DFT results

PrSi (Pnma) | PBEsol | ω_ln: 16.0 meV | London magnetic penetration depth of the defect-free crystal: 72 nm | clean-limit coherence length: 1407 nm | λ × mean-squared phonon energy: 167 meV²
HfScN₂ (R-3m) | PBEsol | ω_ln: 38.7 meV | London magnetic penetration depth of the defect-free crystal: 35 nm | clean-limit coherence length: 1136 nm | λ × mean-squared phonon energy: 952 meV²